Simulation summary

compound & symmetry & system & expt. & functional & remark & theoretical E$_{g}$ [eV] \\
\hline
NbRb$_{2}$O$_{3}$F & I4mm & - & - & HSE06 & - & 3.0 \\
In$_{8}$Ag (110) & I4/mmm & thickness t = 13.9 Å & - & HSE03 & - & 0.0 \\
Co5NiGa6 & Cmmm & - & - & HISS & - & 0.0 \\
Ga$_{2}$Al$_{2}$Pd$_{2}$Sc$_{3}$ & Pm & - & - & LDA & - & 0.0 \\
Nb$_{2}$Ta & - & (001)-oriented film, ~10 Å thick, outermost Nb replaced by Ni & - & SCAN+rVV10 & doubtful: the cell isn't fully relaxed & 0.0 \\
In$_{2}$Ag$_{2}$AuPd$_{2}$ (110) & C2/m & thickness t = 11.3 Å & - & HSE03 & - & 0.0 \\
AlBN$_{2}$ & R3m & - & - & sX-LDA & - & 4.2 \\
Mo$_{6}$V (0001) & R$\bar{3}$m & thickness t = 18.8 Å & - & r²SCAN & - & 0.0 \\
CuAu5Sn4 & I4 & (110) surface, 17.8 Å film & - & HSE06 & - & 0.0 \\
Sr4Ag4Te3SBr4 & I4mm & - & - & TPSSh & - & 1.6 \\
Cd$_{6}$SSe$_{5}$ (10$\bar{1}$0) & P31m & thickness t = 19.2 Å & - & HSE06 & - & 2.0 \\
TiRh3 & P63/mmc & (10-10) surface, 9.4 Å film & bulk TiRh3 (Pm-3m): band gap = 0 eV (a metal, no gap) & HSE06 & - & 0.0 \\
LaBrI$_{2}$ (110) & P2$_{1}$/m & thickness t = 11.6 Å & - & HSE06 & - & 3.7 \\
InGa3Al2As6 & C2 & (100) surface, 12.1 Å film & - & r²SCAN & - & 1.3 \\
InHf$_{6}$N (11$\bar{2}$0) & R$\bar{3}$ & thickness t = 4.2 Å & - & optB88-vdW & - & 0.0 \\
Zn$_{3}$Mg$_{6}$Sr$_{2}$ (10$\bar{1}$0) & P$\bar{6}$2m & thickness t = 7.4 Å & - & HSE06 & - & 0.0 \\